Computed values

DFT (r2SCAN) run on Mg5Rh2Pd [Pbam] finished: states at the Fermi level = 0.47 per eV per atom
hybrid DFT (HSE06) run on Ag2VO(P2O7) [P21/c] finished: sizes of the largest moments within atomic spheres (V) = 0.75 μB, sizes of the largest moments within atomic spheres (O) = 0.11 μB